DFT results

When Ga₂Zn₂Mn₃ (100) (No. 12) (4.5 Å slab) is calculated with PBEsol, the surface energy is 1.54 J/m².
We ran PET-OMat-S (machine-learned potential) on PdPt₄Fe₅ (110) (No. 10) (6.9 Å slab) and found that its surface energy is 2.16 J/m².